{"compound": "reaction H2O2 + GeF3(NH2) → NH3 + GeF3(OOH) in aqueous solution", "system": "undissociated molecules at 1 mol/L in pure water, no explicit solvent", "method": "r²SCAN-D4/SMD//B3LYP-D4", "remark": "checked against only a few measurements", "ΔG at 25 °C [kJ mol⁻¹]": 26.1}
{"compound": "reaction HF + Ge(OH)(SiH3)3 → H2O + GeF(SiH3)3 in aqueous solution", "system": "undissociated molecules at 1 mol/L in pure water, no explicit solvent", "method": "ωB97M-V/SMD//B3LYP-D4", "remark": "checked against only a few measurements; the continuum hydrates HF too weakly", "ΔG at 25 °C [kJ mol⁻¹]": -32.2, "electronic energy change of the reaction [kJ mol⁻¹]": -39.6}
{"compound": "the aqueous reaction H2O2 + Si(OH)3(Si(GeH3)2(SiH3)) → H2O + Si(OH)3(OSi(GeH3)2(SiH3))", "system": "undissociated molecules at 1 mol/L in pure water, no explicit solvent", "method": "r²SCAN-D4/SMD//B3LYP-D4", "remark": "checked against only a few measurements", "ΔG at 25 °C [kJ mol⁻¹]": -502.1}
{"compound": "reaction Br2 + AlCl2(AsH2)(H2O) → AsH2Br + AlBrCl2(H2O) in aqueous solution", "system": "undissociated molecules at 1 mol/L in pure water, no explicit solvent", "method": "DLPNO-CCSD(T)/CBS//B3LYP-D4 plus ωB97M-V/SMD solvation", "remark": "checked against only a few measurements", "ΔG at 25 °C [kJ mol⁻¹]": -248.5}